Computed values

We ran r2SCAN on Gd3ZrO (Pm-3m) and found that its mean Bader basin volume (Gd) is 23.2 Å³, its mean Bader basin volume (Zr) is 36.1 Å³ and its mean Bader basin volume (O) is 12.5 Å³.

We ran r2SCAN on hexagonal YZr2Al6 (#191) and found that its electrons per atom (filled shells, Y 4d) is 2.5, its band centre from the Fermi level (filled shells, Y 4d) is -2.45 eV, its electrons per atom (filled shells, Zr 4d) is 3.3, its band centre from the Fermi level (filled shells, Zr 4d) is -2.24 eV, its electrons per atom (filled shells, Al 3p) is 2.2 and its band centre from the Fermi level (filled shells, Al 3p) is -3.41 eV.

We ran r2SCAN on Zr3Rh9Sn3Si2 (P-62m) and found that its states at the Fermi level per eV per atom of its element (Zr 4d) is 0.41, its states at the Fermi level per eV per atom of its element (Rh 4d) is 0.37, its states at the Fermi level per eV per atom of its element (Sn 5s) is 0.065, its states at the Fermi level per eV per atom of its element (Sn 5p) is 0.21 and its states at the Fermi level per eV per atom of its element (Si 3p) is 0.16.

We ran r2SCAN on Ti8Ta (I4/mmm) and found that its states at Fermi level with spin-orbit coupling is 1.45 per eV per atom and its cohesive energy with spin-orbit coupling is 4.87 eV/atom.